Simulation summary

formula  symmetry  system  theory  remark  ω_max(Γ) [cm-1]
CoCu2In2  P3m1  at 4 GPa  PBEsol  without LO-TO splitting  240
Tl3BiSe4  I4/mmm  -  PET-MAD-S 1.6 (machine-learned potential)  without LO-TO splitting  134
LiCd2AlO4  I-42m  -  PBEsol  without LO-TO splitting  675
AsPTe3  Cm  -  LDA  without LO-TO splitting  269
Co2PtNi  I4/mmm  (100) biaxial strain, ε = -2%  PET-OMat-S (machine-learned potential)  without LO-TO splitting  255
In3AlP2As2  Amm2  +1% [001] uniaxial strain  PBEsol  without LO-TO splitting  363
In4AsBi3  P-43m  -  rev-vdW-DF2  without LO-TO splitting  173
AuAlS2  R-3m  -  LDA  without LO-TO splitting  489
HfTiMoAu  P4mm  -  PBEsol  without LO-TO splitting  281
PNSe  P3_2  -  PBEsol  without LO-TO splitting  1147
Al6P5As  C222  at 2 GPa  r2SCAN  without LO-TO splitting  464
Hg3Ga3Te2SeI3  P31m  -  BLYP+D3  without LO-TO splitting  256
NbIrSi  F-43m  on the lattice of NbIrGe  LDA  without LO-TO splitting  273
Cd4Hg2Se4TeS  Cm  -  Stillinger-Weber (force field)  without LO-TO splitting  342
Ti2Rh2AsP  P-4m2  -  SevenNet-0 (machine-learned potential)  without LO-TO splitting  249
Ti2PtPdGa2  P-6m2  at 4 GPa  HSE06  without LO-TO splitting  305